DFT results

* Sr2TiO3F2 in P4/nmm, No. 129: SevenNet-l3i5 (machine-learned potential) arithmetic mean of the Voigt and Reuss shear moduli 35.06 GPa, modulus of elasticity (Hill average) 93.04 GPa, elastic stiffness constant C11 154.2 GPa, elastic stiffness constant C12 62.96 GPa, elastic stiffness constant C13 69.20 GPa, elastic stiffness constant C33 106.4 GPa
* CsKTe in P4/nmm, No. 129: PET-OMAD-S+D3(BJ) (machine-learned potential) arithmetic mean of the Voigt and Reuss shear moduli 6.44 GPa, modulus of elasticity (Hill average) 16.98 GPa, elastic stiffness constant C11 23.50 GPa, elastic stiffness constant C12 9.31 GPa, elastic stiffness constant C13 12.18 GPa, elastic stiffness constant C33 26.45 GPa
* Ir3Ga in I4/mcm, No. 140: PET-OMAD-S (machine-learned potential) arithmetic mean of the Voigt and Reuss shear moduli 117.8 GPa, modulus of elasticity (Hill average) 311.0 GPa, elastic stiffness constant C11 477.2 GPa, elastic stiffness constant C12 175.6 GPa, elastic stiffness constant C13 206.9 GPa, elastic stiffness constant C33 458.4 GPa
* AcInSe2 in R-3m, No. 166: PET-OMat-S (machine-learned potential) arithmetic mean of the Voigt and Reuss shear moduli 16.00 GPa, modulus of elasticity (Hill average) 41.07 GPa, elastic stiffness constant C11 58.88 GPa, elastic stiffness constant C12 20.76 GPa, elastic stiffness constant C13 21.93 GPa, elastic stiffness constant C33 41.04 GPa
* Zr2TaIn in P4/mmm, No. 123: PET-OMat-S (machine-learned potential) arithmetic mean of the Voigt and Reuss shear moduli 35.88 GPa, modulus of elasticity (Hill average) 96.65 GPa, elastic stiffness constant C11 130.5 GPa, elastic stiffness constant C12 117.0 GPa, elastic stiffness constant C13 86.38 GPa, elastic stiffness constant C33 119.0 GPa
* AlSiCN in P3m1: DFT (PBEsol) arithmetic mean of the Voigt and Reuss shear moduli 142.7 GPa, modulus of elasticity (Hill average) 349.0 GPa, elastic stiffness constant C11 440.0 GPa, elastic stiffness constant C12 121.4 GPa, elastic stiffness constant C13 84.17 GPa
* Ag2GaAlO4 in P-3m1, No. 164: PET-MAD-S 1.6 (machine-learned potential) arithmetic mean of the Voigt and Reuss shear moduli 53.60 GPa, modulus of elasticity (Hill average) 144.3 GPa, elastic stiffness constant C11 273.5 GPa, elastic stiffness constant C12 87.61 GPa, elastic stiffness constant C13 67.43 GPa, elastic stiffness constant C33 437.9 GPa
* NaNbTe2 in P-6m2: PET-OMat-S (machine-learned potential) arithmetic mean of the Voigt and Reuss shear moduli 21.72 GPa, modulus of elasticity (Hill average) 56.26 GPa, elastic stiffness constant C11 91.03 GPa, elastic stiffness constant C12 33.77 GPa, elastic stiffness constant C13 22.00 GPa, elastic stiffness constant C33 77.42 GPa